Calculated properties

We ran r2SCAN on Cl_O in MgO in R-3m, no. 166 (1-in-16 doping, with -2.4% equibiaxial strain parallel to (111)) and found that its computed largest energy gap near the Fermi level is 5.235 eV and its computed HOMO-LUMO gap is 0.000 eV. In experiments on undoped MgO (magnesia, Fm-3m), the band gap is 7.8 eV.

When a rutile-type WO2(100) slab (15.0-Å-thick slab) is calculated with WC, the work function is 5.93 eV. In experiments on WO2 (P21/c), the work function is 4.95 eV.

When a tetragonal SiS2(110) slab in I-42d, no. 122 (13.4-Å-thick slab) is calculated with HSE06, the E_vac − E_VBM is 7.51 eV.

When an ordered Cd0.5Hg0.5Se0.25Te0.75(11-20) slab in R3m, no. 160 (4.6-Å-thick slab) is calculated with r2SCAN, the EA is 3.66 eV.

When V_In^0 in Ga2InP3 in P21, no. 4 (24-atom cell, chemical potentials of the pure elements) is calculated with r2SCAN, the energy of formation is 4.32 eV.

We ran LDA on Sb_Se (site 2 of 4) in ordered Mo0.5W0.5Se2 in P-3m1, no. 164 (on 1 of 24 sublattice sites) (remark: doubtful) and found that its net magnetic moment of the simulation cell (spin only) is 0.002 μB and its highest spin magnetic moment among all atomic sites is 0.001 μB.

We ran r2SCAN on Pd5Sr in P6/mmm, no. 191 and found that its electronic DOS in a window of about ±0.4 eV centered on the Fermi energy is 0.804 states/eV per atom.

When an ordered Hf0.5Ti0.5O2(100) slab in C2, no. 5 (4.9-Å-thick slab) is calculated with PBE, the EA is 4.31 eV.